Relaxed structures from a DFT study of Ru on Al's site in Al7BN8 (Cm)

They can include metastable forms and reference structures, such as a clean host or a free molecule. Learned potentials proposed many of the starting structures, and made any amorphous part.

A periodic cell (Al41B6N48Ru, charge -1, atomic moments summing to 1.7 μB), relaxed in r2SCAN with forces of up to 0.32 eV/Å left:
96
Lattice="9.7657 0 0.0055 4.8829 -9.1373 0.0027 -0.0177 0 -10.5579" pbc="T T T"
Al 4.866 -3.043 -10.551
Al 4.902 -9.115 -10.543
Al 5.035 -6.093 -10.545
N 12.89 -6.108 -10.528
N 8.013 -3.03 -10.532
Al 9.884 -3.043 -10.529
N 5.505 -7.616 -9.629
N 10.268 -7.592 -9.624
Al 12.213 -7.578 -9.633
Al 2.487 -4.613 -9.647
Al 7.366 -4.555 -9.649
N 10.37 -4.597 -9.635
N 5.479 -4.537 -9.637
N 5.514 -1.555 -9.628
Al 7.389 -1.55 -9.638
Al 2.484 -1.494 -9.635
N 10.371 -1.496 -9.626
Ru 7.644 -7.474 -9.532
Al 4.985 -7.618 -7.86
Al 4.95 -4.592 -7.862
Al 9.822 -4.568 -7.86
Al 4.951 -1.528 -7.857
Al 9.808 -7.654 -7.796
N 12.794 -7.502 -7.8
N 3.029 -4.717 -7.798
N 7.912 -4.408 -7.784
N 7.925 -1.648 -7.797
Al 9.837 -1.541 -7.847
N 3.041 -1.441 -7.792
N 7.949 -7.859 -7.49
N 5.534 -6.096 -6.993
Al 7.379 -6.112 -7.017
N 10.582 -6.101 -7.012
B 12.215 -6.101 -6.999
Al 2.496 -3.069 -6.985
N 5.7 -3.054 -7.015
B 7.342 -3.05 -7.005
N 10.422 -3.059 -6.991
N 0.814 -0.026 -6.989
N 5.558 -0.033 -6.977
Al 7.392 -0.012 -6.976
B 2.452 -0.026 -6.907
N 12.744 -6.106 -5.397
N 7.86 -3.035 -5.41
Al 4.879 -6.101 -5.283
N 8.009 -6.08 -5.263
Al 9.88 -6.096 -5.257
N 3.128 -3.065 -5.256
Al 9.756 -3.056 -5.277
Al 5.003 -3.049 -5.265
N 2.975 -0.057 -5.319
Al 4.872 -0.021 -5.265
Al 0.123 -0.012 -5.247
N 8.016 -0.006 -5.244
Al 12.253 -7.653 -4.366
N 5.495 -7.596 -4.363
Al 7.379 -7.587 -4.379
N 10.374 -7.646 -4.362
Al 2.496 -4.554 -4.372
N 5.483 -4.594 -4.371
Al 7.364 -4.585 -4.407
N 10.387 -4.551 -4.364
Al 7.378 -1.498 -4.36
Al 2.479 -1.594 -4.342
N 10.364 -1.566 -4.342
N 5.5 -1.514 -4.346
Al 4.958 -7.62 -2.585
Al 9.833 -7.602 -2.583
N 7.922 -7.485 -2.551
N 7.92 -4.635 -2.604
Al 9.834 -4.576 -2.591
Al 4.95 -4.548 -2.59
Al 4.948 -1.536 -2.572
Al 9.835 -1.513 -2.563
N 12.808 -7.742 -2.526
N 3.039 -4.451 -2.528
N 3.031 -1.675 -2.523
N 7.923 -1.386 -2.514
N 5.69 -6.076 -1.774
B 7.334 -6.027 -1.786
N 5.541 -9.132 -1.72
Al 7.381 -9.128 -1.717
N 10.606 -9.133 -1.744
B 12.23 -9.132 -1.728
N 10.441 -6.091 -1.732
Al 12.278 -6.097 -1.7
B 2.457 -3.048 -1.714
N 5.544 -3.044 -1.713
Al 7.388 -3.041 -1.701
N 10.589 -3.049 -1.731
N 7.884 -5.879 -0.356
N 12.753 -9.118 -0.104
N 2.984 -3.07 -0.118
N 3.196 -0.127 -0.058
Al 9.727 -6.058 -0.031
Al 5.026 -0.035 0.004

A periodic cell (Al41B6N48Ru, charge +1), relaxed in r2SCAN with forces of up to 0.25 eV/Å left:
96
Lattice="9.7657 0 0.0055 4.8829 -9.1373 0.0027 -0.0177 0 -10.5579" pbc="T T T"
Al 5.011 -6.078 -10.55
N 12.892 -6.103 -10.528
N 8.017 -3.036 -10.537
Al 9.89 -3.045 -10.538
N 5.507 -7.63 -9.643
Ru 7.555 -7.648 -9.631
N 10.288 -7.59 -9.633
Al 12.229 -7.579 -9.637
Al 2.495 -4.607 -9.642
N 10.38 -4.588 -9.629
N 5.479 -4.539 -9.634
Al 7.348 -4.487 -9.625
N 5.502 -1.558 -9.631
Al 7.383 -1.555 -9.633
Al 2.459 -1.542 -9.629
N 10.362 -1.493 -9.629
Al 4.943 -4.578 -7.854
Al 9.836 -4.554 -7.853
Al 4.953 -1.514 -7.855
Al 4.959 -7.608 -7.847
Al 9.872 -7.62 -7.813
N 12.797 -7.498 -7.81
N 3.031 -4.699 -7.797
N 7.918 -4.443 -7.801
N 7.915 -1.658 -7.791
Al 9.826 -1.54 -7.846
N 3.028 -1.396 -7.8
N 7.947 -7.74 -7.677
N 5.534 -6.09 -6.992
N 10.593 -6.081 -7.008
B 12.221 -6.074 -6.986
Al 2.495 -3.054 -6.977
N 5.701 -3.045 -7.016
B 7.33 -3.032 -6.989
N 10.423 -3.046 -6.989
N 0.819 -0.009 -7.01
B 2.425 -0.045 -6.954
N 5.548 -0.008 -6.989
Al 7.387 -0.008 -6.978
Al 7.362 -6.044 -6.946
N 12.742 -6.092 -5.398
N 7.86 -3.043 -5.4
N 2.975 -0.01 -5.396
Al 4.873 -6.093 -5.273
N 3.136 -3.05 -5.257
Al 5.012 -3.048 -5.258
Al 9.759 -3.045 -5.273
Al 0.121 0 -5.251
Al 4.88 -0.007 -5.274
N 8.016 0.001 -5.254
N 8.021 -6.086 -5.242
Al 9.897 -6.085 -5.249
N 5.496 -7.59 -4.357
Al 7.373 -7.582 -4.372
N 10.373 -7.64 -4.362
Al 12.255 -7.647 -4.369
N 5.494 -4.595 -4.359
Al 7.373 -4.59 -4.367
Al 2.494 -4.538 -4.368
N 10.38 -4.539 -4.354
Al 2.49 -1.569 -4.37
N 5.497 -1.501 -4.36
Al 7.376 -1.49 -4.368
N 10.378 -1.547 -4.353
Al 4.95 -7.624 -2.584
Al 9.841 -7.6 -2.585
Al 9.844 -4.578 -2.581
Al 4.952 -4.549 -2.585
Al 4.961 -1.539 -2.588
Al 9.837 -1.515 -2.578
N 12.804 -7.747 -2.524
N 7.918 -7.489 -2.521
N 7.92 -4.691 -2.524
N 3.039 -4.442 -2.521
N 3.043 -1.657 -2.527
N 7.925 -1.391 -2.521
N 10.606 -9.136 -1.758
B 12.228 -9.136 -1.757
N 5.706 -6.086 -1.752
B 7.316 -6.067 -1.769
Al 2.482 -0.011 -1.761
N 5.539 -9.136 -1.714
N 10.438 -6.093 -1.722
Al 12.278 -6.097 -1.705
B 2.454 -3.058 -1.727
N 5.545 -3.043 -1.715
Al 7.384 -3.038 -1.701
N 10.593 -3.046 -1.734
N 7.886 -5.992 -0.182
N 12.737 -9.127 -0.098
N 2.988 -3.054 -0.122
Al 9.789 -6.057 -0.014
Al 4.886 -3.045 -0.001
N 3.2 -0.094 -0.036
Al 5.102 -0.033 -0.006
Al 9.762 -0.004 0.001

A periodic cell (Al41B6N48Ru, charge +1, atomic moments summing to 1.8 μB), relaxed in r2SCAN with forces of up to 0.26 eV/Å left:
96
Lattice="9.7657 0 0.0055 4.8829 -9.1373 0.0027 -0.0177 0 -10.5579" pbc="T T T"
N 12.891 -6.099 -10.529
N 8.021 -3.029 -10.548
Al 9.896 -3.033 -10.539
Al 7.359 -4.485 -9.651
N 5.523 -7.611 -9.626
N 10.278 -7.574 -9.624
Al 12.225 -7.575 -9.637
Ru 7.555 -7.538 -9.568
Al 2.492 -4.597 -9.645
N 10.373 -4.587 -9.636
N 5.488 -4.537 -9.64
Al 7.379 -1.551 -9.641
Al 2.468 -1.502 -9.616
N 5.497 -1.549 -9.633
N 10.364 -1.484 -9.625
Al 4.947 -4.586 -7.857
Al 9.836 -4.563 -7.857
Al 4.951 -1.524 -7.854
Al 4.953 -7.619 -7.827
Al 9.872 -7.637 -7.8
N 12.795 -7.508 -7.81
N 3.031 -4.709 -7.8
N 7.919 -4.472 -7.818
N 7.913 -1.668 -7.798
Al 9.827 -1.546 -7.845
N 3.032 -1.413 -7.783
N 7.924 -7.841 -7.635
N 5.538 -6.099 -6.992
N 10.588 -6.091 -7.01
B 12.222 -6.082 -6.988
Al 2.494 -3.064 -6.974
N 5.702 -3.055 -7.018
N 10.42 -3.057 -6.992
B 7.326 -3.038 -6.995
N 0.814 -0.023 -6.997
N 5.548 -0.022 -6.983
Al 7.388 -0.021 -6.976
Al 7.367 -6.068 -6.941
B 2.436 -0.069 -6.927
N 12.742 -6.099 -5.403
N 7.859 -3.049 -5.416
N 2.975 -0.035 -5.364
Al 4.872 -6.097 -5.272
N 3.134 -3.054 -5.253
Al 5.008 -3.052 -5.258
Al 9.76 -3.052 -5.276
Al 4.878 -0.016 -5.265
N 8.017 -0.007 -5.253
N 8.023 -6.097 -5.246
Al 9.899 -6.093 -5.248
Al 0.121 -0.011 -5.244
Al 12.257 -7.653 -4.371
N 5.495 -7.594 -4.361
Al 7.374 -7.595 -4.371
N 10.378 -7.645 -4.362
N 5.494 -4.599 -4.365
Al 7.372 -4.593 -4.384
Al 2.497 -4.542 -4.369
N 10.385 -4.546 -4.361
N 5.5 -1.51 -4.356
Al 7.378 -1.496 -4.368
Al 2.486 -1.578 -4.349
N 10.373 -1.559 -4.346
Al 4.95 -7.619 -2.589
Al 9.841 -7.598 -2.589
N 7.922 -4.67 -2.559
Al 9.844 -4.566 -2.591
Al 4.952 -4.542 -2.591
Al 4.96 -1.534 -2.583
Al 9.838 -1.507 -2.572
N 12.803 -7.742 -2.525
N 7.921 -7.478 -2.537
N 3.04 -4.435 -2.52
N 3.042 -1.647 -2.509
N 7.925 -1.383 -2.52
N 5.702 -6.079 -1.765
B 7.329 -6.057 -1.806
N 5.54 -9.125 -1.712
Al 7.371 -9.12 -1.732
N 10.602 -9.13 -1.749
B 12.227 -9.13 -1.745
N 10.44 -6.085 -1.733
Al 12.281 -6.09 -1.711
B 2.457 -3.041 -1.72
N 5.547 -3.041 -1.714
Al 7.386 -3.033 -1.714
N 10.594 -3.039 -1.733
N 7.875 -6.003 -0.28
N 12.745 -9.118 -0.099
N 2.985 -3.039 -0.113
Al 4.892 -9.135 0
Al 5.026 -6.064 -0.005
Al 9.794 -6.049 -0.033
Al 4.884 -3.038 -0.003
N 3.184 -0.046 -0.013
Al 5.074 -0.019 0.001

A periodic cell (Al41B6N48Ru, charge +3, atomic moments summing to 1.7 μB), relaxed in r2SCAN with forces of up to 0.26 eV/Å left:
96
Lattice="9.7657 0 0.0055 4.8829 -9.1373 0.0027 -0.0177 0 -10.5579" pbc="T T T"
Al 5.102 -0.011 -10.553
Al 9.867 -6.059 -10.533
N 12.936 -6.101 -10.541
N 7.931 -6.026 -10.482
N 8.016 -3.042 -10.541
Al 9.893 -3.048 -10.532
N 3.144 -0.011 -10.538
Al 12.294 -7.591 -9.651
N 5.567 -7.626 -9.634
Ru 7.522 -7.561 -9.596
N 10.396 -7.591 -9.647
Al 2.521 -4.607 -9.634
N 10.404 -4.576 -9.61
N 5.499 -4.537 -9.636
Al 7.355 -4.428 -9.552
Al 2.456 -1.539 -9.602
N 5.472 -1.549 -9.626
Al 7.368 -1.547 -9.643
N 10.364 -1.49 -9.619
N 8.063 -7.446 -7.886
Al 4.944 -4.58 -7.853
Al 9.79 -1.576 -7.852
Al 4.973 -7.634 -7.797
Al 9.997 -7.574 -7.847
N 12.835 -7.534 -7.818
N 3.047 -4.718 -7.789
Al 9.845 -4.543 -7.839
N 7.924 -4.354 -7.762
N 7.895 -1.647 -7.8
Al 4.955 -1.514 -7.839
N 3.003 -1.424 -7.743
N 10.409 -9.124 -6.999
N 5.551 -6.099 -7
N 10.629 -6.058 -6.998
B 12.237 -6.047 -6.961
Al 7.365 -5.937 -6.956
N 5.691 -3.045 -7.014
B 7.333 -3.014 -6.984
N 10.423 -3.047 -6.973
N 0.84 -0.073 -6.982
Al 7.379 -0.016 -6.98
Al 2.487 -3.119 -6.946
B 2.313 -0.415 -6.78
N 12.742 -6.1 -5.397
N 7.855 -3.032 -5.395
N 2.951 -0.085 -5.418
Al 4.867 -6.099 -5.278
N 8.018 -6.101 -5.274
Al 9.896 -6.095 -5.254
Al 5.001 -3.053 -5.258
Al 9.752 -3.052 -5.259
Al 4.875 -0.024 -5.285
N 7.994 -0.012 -5.254
N 3.126 -3.071 -5.234
Al 0.082 -0.03 -5.222
Al 7.349 -7.613 -4.454
N 10.348 -7.654 -4.369
Al 12.234 -7.657 -4.378
N 5.485 -7.608 -4.38
Al 2.479 -4.556 -4.355
N 5.493 -4.603 -4.372
Al 7.366 -4.584 -4.413
N 5.478 -1.507 -4.357
Al 7.356 -1.497 -4.359
N 10.366 -4.555 -4.349
Al 2.477 -1.62 -4.312
N 10.371 -1.562 -4.331
Al 4.919 -7.651 -2.614
Al 9.84 -7.597 -2.594
N 7.89 -7.462 -2.576
N 7.894 -4.74 -2.559
Al 9.841 -4.589 -2.58
Al 4.927 -4.531 -2.61
Al 4.958 -1.54 -2.581
Al 9.82 -1.527 -2.566
N 12.785 -7.752 -2.531
N 3.024 -4.443 -2.51
N 3.038 -1.645 -2.487
N 7.909 -1.406 -2.515
B 7.233 -6.094 -2.135
Al 7.356 -9.129 -1.756
N 10.581 -9.134 -1.752
N 5.728 -6.098 -1.811
B 7.343 -0.007 -1.75
N 5.535 -9.132 -1.717
N 10.421 -6.097 -1.707
Al 12.273 -6.102 -1.708
B 2.443 -3.057 -1.707
N 5.536 -3.054 -1.716
Al 7.368 -3.059 -1.702
N 10.58 -3.054 -1.726
N 2.984 -3.039 -0.105
N 7.873 0 -0.124
Al 5.057 -6.043 -0.031
Al 4.88 -3.04 -0.004
Al 9.762 -0.038 -0.018

A periodic cell (Al41B6N48Ru, charge -3), relaxed in r2SCAN with forces of up to 0.16 eV/Å left:
96
Lattice="9.7657 0 0.0055 4.8829 -9.1373 0.0027 -0.0177 0 -10.5579" pbc="T T T"
Al 4.94 -9.088 -10.522
Al 5.071 -6.099 -10.537
N 12.902 -6.108 -10.529
N 8 -3.059 -10.505
Al 4.876 -3.045 -10.54
Al 9.865 -3.047 -10.517
Al 4.962 -0.017 -10.538
N 5.549 -7.598 -9.621
N 10.283 -7.584 -9.621
Al 12.218 -7.574 -9.622
Al 7.404 -4.708 -9.593
Al 2.496 -4.614 -9.646
N 10.391 -4.582 -9.637
N 5.482 -4.534 -9.638
Al 7.387 -1.561 -9.634
Al 2.491 -1.466 -9.635
N 5.511 -1.545 -9.627
N 10.371 -1.497 -9.627
Ru 7.824 -7.287 -9.436
Al 5.029 -7.616 -7.872
Al 4.978 -4.588 -7.86
Al 9.756 -4.606 -7.88
Al 4.941 -1.516 -7.856
Al 9.748 -7.637 -7.789
N 12.813 -7.492 -7.789
N 3.043 -4.731 -7.794
N 7.925 -1.597 -7.796
Al 9.831 -1.557 -7.849
N 3.038 -1.492 -7.791
N 7.88 -4.27 -7.72
N 7.944 -7.969 -7.404
Al 7.419 -6.138 -7.195
Al 12.271 -9.124 -6.972
N 5.547 -6.094 -6.992
N 10.6 -6.103 -7.003
B 12.221 -6.107 -7.006
Al 2.485 -3.099 -6.989
N 10.411 -3.085 -6.996
N 5.679 -3.026 -7.002
B 7.344 -3.009 -6.997
N 0.794 -0.055 -6.98
N 5.559 -0.024 -6.975
B 2.456 -0.067 -6.895
N 12.757 -6.11 -5.383
N 7.853 -2.994 -5.39
Al 4.893 -6.101 -5.297
N 8 -6.072 -5.327
Al 9.861 -6.097 -5.273
Al 9.745 -3.066 -5.283
Al 4.985 -3.038 -5.263
N 2.961 -0.109 -5.281
Al 4.853 -0.019 -5.272
N 3.11 -3.076 -5.249
Al 0.112 -0.025 -5.247
N 8.004 -0.003 -5.231
Al 7.359 -4.58 -4.467
N 5.494 -7.604 -4.379
Al 7.384 -7.59 -4.439
N 10.371 -7.645 -4.366
Al 12.249 -7.647 -4.359
Al 2.492 -4.569 -4.366
N 5.476 -4.587 -4.381
N 10.386 -4.558 -4.363
Al 2.463 -1.616 -4.315
N 10.347 -1.579 -4.332
N 5.488 -1.507 -4.333
Al 7.367 -1.49 -4.335
N 7.91 -4.613 -2.677
Al 4.962 -7.623 -2.598
Al 9.824 -7.602 -2.584
N 7.921 -7.496 -2.612
Al 4.949 -4.55 -2.596
Al 9.818 -4.583 -2.59
Al 4.938 -1.533 -2.555
N 12.811 -7.744 -2.524
N 3.039 -4.457 -2.528
N 3.021 -1.691 -2.512
Al 9.827 -1.515 -2.548
N 7.916 -1.393 -2.49
N 5.675 -6.08 -1.799
B 7.345 -6.022 -1.836
N 5.539 -9.129 -1.721
Al 7.387 -9.105 -1.704
N 10.602 -9.131 -1.731
N 10.448 -6.095 -1.736
Al 12.281 -6.1 -1.693
Al 7.389 -3.076 -1.679
N 10.578 -3.053 -1.722
B 2.459 -3.042 -1.697
N 5.542 -3.048 -1.711
B 7.348 -0.001 -1.708
N 7.897 -5.841 -0.493
N 12.769 -9.117 -0.1
N 2.988 -3.073 -0.118
N 3.18 -0.131 -0.069
Al 9.69 -6.038 -0.027

A periodic cell (Al41B6N48Ru, charge -3, atomic moments summing to 1.9 μB), relaxed in r2SCAN with forces of up to 0.19 eV/Å left:
96
Lattice="9.7657 0 0.0055 4.8829 -9.1373 0.0027 -0.0177 0 -10.5579" pbc="T T T"
Al 5.041 -6.109 -10.528
Al 9.687 -6.124 -10.514
Al 4.86 -3.05 -10.543
N 7.989 -3.069 -10.504
Al 9.857 -3.073 -10.519
Al 5.012 -0.007 -10.535
N 5.288 -7.662 -9.642
N 10.481 -7.635 -9.643
Al 12.357 -7.596 -9.641
Al 7.381 -4.674 -9.58
Al 2.48 -4.613 -9.649
N 10.375 -4.601 -9.628
N 5.47 -4.536 -9.635
N 5.501 -1.562 -9.628
Al 7.373 -1.571 -9.638
Al 2.49 -1.462 -9.649
N 10.373 -1.522 -9.636
Ru 7.68 -7.315 -9.442
Al 4.995 -7.603 -7.867
Al 9.78 -7.619 -7.879
Al 4.953 -4.581 -7.862
Al 9.773 -4.584 -7.869
Al 4.939 -1.507 -7.859
Al 9.834 -1.538 -7.856
N 3.029 -4.711 -7.797
N 7.924 -1.588 -7.8
N 3.031 -1.459 -7.794
N 12.804 -7.469 -7.749
N 7.887 -4.273 -7.716
N 7.958 -7.908 -7.447
Al 7.391 -6.093 -7.153
Al 12.256 -9.111 -6.974
N 5.528 -6.079 -6.982
N 10.583 -6.094 -7.011
B 12.209 -6.112 -7.005
Al 2.481 -3.076 -6.992
N 10.407 -3.064 -6.99
N 5.675 -3.024 -7.002
B 7.339 -3.009 -6.99
N 0.8 -0.029 -6.985
N 5.545 -0.007 -6.99
B 2.448 -0.025 -6.913
N 12.741 -6.099 -5.371
N 7.846 -3 -5.385
Al 4.875 -6.095 -5.285
N 7.987 -6.067 -5.313
Al 9.853 -6.099 -5.279
N 3.106 -3.069 -5.253
Al 9.74 -3.061 -5.279
Al 4.981 -3.037 -5.262
N 2.956 -0.083 -5.308
Al 4.85 -0.004 -5.288
Al 0.107 -0.014 -5.25
N 7.998 0.001 -5.234
N 5.489 -7.596 -4.371
Al 7.377 -7.583 -4.42
N 10.365 -7.641 -4.367
Al 12.244 -7.643 -4.354
Al 2.476 -4.558 -4.364
N 5.471 -4.583 -4.371
Al 7.353 -4.58 -4.439
N 10.368 -4.558 -4.359
Al 2.464 -1.599 -4.329
N 10.349 -1.57 -4.343
N 5.476 -1.499 -4.346
Al 7.355 -1.487 -4.345
Al 4.959 -7.627 -2.587
Al 9.822 -7.608 -2.582
N 7.917 -7.505 -2.595
Al 4.938 -4.556 -2.587
N 7.902 -4.637 -2.641
Al 9.811 -4.602 -2.575
Al 4.933 -1.538 -2.564
Al 9.825 -1.528 -2.562
N 12.81 -7.743 -2.525
N 3.027 -4.454 -2.529
N 3.018 -1.685 -2.519
N 7.912 -1.415 -2.51
N 5.68 -6.081 -1.778
B 7.33 -6.017 -1.791
N 5.715 -0.009 -1.752
Al 7.387 -9.116 -1.696
N 10.425 -6.109 -1.714
Al 12.258 -6.102 -1.694
N 5.534 -3.051 -1.711
Al 7.381 -3.077 -1.679
N 10.57 -3.063 -1.726
B 2.448 -3.047 -1.704
N 0.659 -0.009 -1.737
B 7.34 -0.028 -1.709
N 7.9 -5.86 -0.43
N 7.877 -0.042 -0.154
N 2.976 -3.064 -0.123
N 3.205 -0.099 -0.054
N 12.912 -6.073 0.006
Al 0.02 -0.014 -0.003

A periodic cell (Al41B6N48Ru, charge -2, atomic moments summing to 1 μB), relaxed in r2SCAN with forces of up to 0.14 eV/Å left:
96
Lattice="9.7657 0 0.0055 4.8829 -9.1373 0.0027 -0.0177 0 -10.5579" pbc="T T T"
Al 4.984 -0.034 -10.551
Al 4.924 -9.106 -10.533
Al 5.051 -6.103 -10.532
N 12.891 -6.11 -10.531
Al 4.871 -3.05 -10.544
N 7.996 -3.065 -10.505
Al 9.863 -3.053 -10.522
N 5.525 -7.615 -9.626
N 10.274 -7.595 -9.621
Al 12.222 -7.582 -9.629
Al 7.385 -4.67 -9.596
Al 2.489 -4.617 -9.648
N 10.375 -4.594 -9.63
N 5.478 -4.541 -9.635
N 5.511 -1.555 -9.627
Al 7.388 -1.565 -9.634
Al 2.488 -1.482 -9.649
N 10.371 -1.504 -9.632
Ru 7.742 -7.405 -9.476
Al 5.002 -7.604 -7.874
Al 4.959 -4.586 -7.861
Al 9.793 -4.569 -7.861
Al 4.947 -1.519 -7.857
Al 9.841 -1.538 -7.851
Al 9.799 -7.642 -7.787
N 12.8 -7.492 -7.791
N 3.031 -4.717 -7.796
N 7.931 -1.612 -7.795
N 3.04 -1.458 -7.8
N 7.902 -4.307 -7.732
N 7.96 -7.898 -7.46
Al 7.396 -6.099 -7.133
Al 12.274 -9.134 -6.971
N 5.537 -6.088 -6.99
N 10.588 -6.093 -7.008
B 12.217 -6.098 -7.004
Al 2.492 -3.074 -6.989
N 10.419 -3.059 -6.989
N 5.688 -3.036 -7.007
B 7.349 -3.022 -6.996
N 0.807 -0.024 -6.989
N 5.561 -0.027 -6.973
B 2.451 -0.025 -6.912
N 12.75 -6.104 -5.391
N 7.856 -3.008 -5.389
Al 4.886 -6.096 -5.288
N 7.997 -6.069 -5.31
Al 9.862 -6.093 -5.266
N 3.121 -3.07 -5.256
Al 9.749 -3.056 -5.277
Al 4.996 -3.04 -5.262
N 2.965 -0.079 -5.316
Al 4.861 -0.017 -5.268
Al 0.119 -0.014 -5.247
N 8.01 -0.001 -5.237
N 5.496 -7.596 -4.373
Al 7.383 -7.582 -4.417
N 10.374 -7.642 -4.368
Al 12.252 -7.645 -4.361
Al 2.494 -4.559 -4.369
N 5.481 -4.587 -4.373
Al 7.363 -4.582 -4.432
N 10.385 -4.554 -4.364
Al 2.472 -1.602 -4.337
N 10.357 -1.568 -4.339
N 5.493 -1.504 -4.339
Al 7.372 -1.49 -4.342
Al 4.963 -7.625 -2.592
Al 9.829 -7.606 -2.586
N 7.922 -7.498 -2.589
Al 4.95 -4.553 -2.59
N 7.915 -4.638 -2.632
Al 9.827 -4.584 -2.59
Al 4.941 -1.538 -2.563
Al 9.83 -1.518 -2.557
N 12.812 -7.746 -2.524
N 3.04 -4.458 -2.528
N 3.024 -1.69 -2.528
N 7.918 -1.396 -2.496
N 5.681 -6.083 -1.778
B 7.338 -6.034 -1.797
N 5.539 -9.135 -1.723
Al 7.382 -9.126 -1.72
N 10.606 -9.135 -1.739
N 10.442 -6.098 -1.732
Al 12.277 -6.102 -1.698
Al 7.388 -3.069 -1.681
N 10.58 -3.054 -1.724
B 2.456 -3.048 -1.709
N 5.542 -3.049 -1.71
B 7.349 -0.004 -1.717
N 7.892 -5.88 -0.417
N 12.763 -9.126 -0.102
N 2.984 -3.076 -0.121
N 3.189 -0.137 -0.083
Al 9.712 -6.053 -0.025

A periodic cell (Al41B6N48Ru, charge -2, atomic moments summing to 2.5 μB), relaxed in r2SCAN with forces of up to 0.15 eV/Å left:
96
Lattice="9.7657 0 0.0055 4.8829 -9.1373 0.0027 -0.0177 0 -10.5579" pbc="T T T"
Al 5.017 -6.101 -10.538
Al 9.714 -6.123 -10.54
Al 9.877 -3.063 -10.525
Al 4.865 -3.047 -10.548
N 8.007 -3.04 -10.523
Al 5.029 -0.001 -10.536
N 5.247 -7.661 -9.639
N 10.453 -7.613 -9.637
Al 12.345 -7.588 -9.641
Al 2.477 -4.605 -9.649
Al 7.388 -4.598 -9.643
N 10.366 -4.606 -9.629
N 5.487 -4.54 -9.639
N 5.505 -1.56 -9.63
Al 7.376 -1.559 -9.643
Al 2.501 -1.456 -9.642
N 10.383 -1.512 -9.636
Ru 7.465 -7.397 -9.495
Al 4.965 -7.614 -7.853
Al 9.809 -7.643 -7.87
Al 4.957 -4.592 -7.865
Al 9.813 -4.572 -7.86
Al 4.952 -1.52 -7.859
Al 9.847 -1.535 -7.857
N 12.796 -7.483 -7.752
N 3.033 -4.714 -7.799
N 7.908 -4.366 -7.761
N 7.932 -1.626 -7.804
N 3.045 -1.444 -7.79
N 7.978 -7.865 -7.478
Al 12.266 -9.136 -6.973
N 5.542 -6.093 -6.988
Al 7.399 -6.118 -7.048
N 10.578 -6.098 -7.013
B 12.211 -6.111 -6.999
Al 2.496 -3.068 -6.989
N 10.421 -3.058 -6.991
N 5.694 -3.048 -7.013
B 7.346 -3.045 -7.006
N 0.818 -0.02 -6.99
N 5.555 -0.022 -6.987
B 2.47 -0.01 -6.919
N 12.748 -6.1 -5.38
N 7.86 -3.026 -5.403
Al 4.882 -6.097 -5.282
N 8.003 -6.073 -5.269
Al 9.873 -6.101 -5.267
N 3.123 -3.063 -5.254
Al 9.756 -3.06 -5.278
Al 4.999 -3.045 -5.264
N 2.971 -0.065 -5.316
Al 4.867 -0.011 -5.282
Al 0.125 -0.014 -5.249
N 8.015 -0.006 -5.241
Al 12.257 -7.65 -4.359
N 5.497 -7.596 -4.365
Al 7.384 -7.587 -4.389
N 10.378 -7.646 -4.366
Al 2.492 -4.553 -4.366
N 5.484 -4.589 -4.368
Al 7.365 -4.582 -4.412
N 10.383 -4.556 -4.36
Al 7.372 -1.495 -4.359
Al 2.481 -1.591 -4.333
N 10.366 -1.569 -4.345
N 5.493 -1.507 -4.35
Al 4.967 -7.624 -2.581
Al 9.835 -7.606 -2.584
N 7.928 -7.491 -2.567
Al 4.951 -4.555 -2.585
N 7.917 -4.637 -2.614
Al 9.828 -4.592 -2.579
Al 4.947 -1.537 -2.569
Al 9.84 -1.521 -2.567
N 12.816 -7.743 -2.524
N 3.04 -4.448 -2.53
N 3.031 -1.671 -2.513
N 7.925 -1.405 -2.521
N 5.698 -6.08 -1.765
B 7.352 -6.024 -1.774
N 5.72 -0.004 -1.754
Al 7.397 -9.112 -1.688
N 10.436 -6.103 -1.723
Al 12.267 -6.096 -1.703
Al 7.39 -3.056 -1.694
N 10.585 -3.057 -1.729
B 2.458 -3.04 -1.707
N 5.545 -3.048 -1.712
N 0.669 -0.005 -1.728
B 7.343 -0.018 -1.723
N 7.92 -5.869 -0.38
N 7.866 -0.031 -0.152
N 2.982 -3.053 -0.118
N 12.903 -6.065 0.006
N 3.216 -0.065 -0.029
Al 9.766 -0.021 -0.004
